Computed values

compound	space group	case	method	result
ordered Sn0.1Ge0.9	Imm2	-2% biaxial strain in the (100) plane	r2SCAN meta-GGA	longest distance from Sn to its first shell of neighbours 2.596 Å; strain normal to the (100) plane 0.945 %
intermetallic Li3In	Fm-3m	-	revPBE	bulk modulus 24 GPa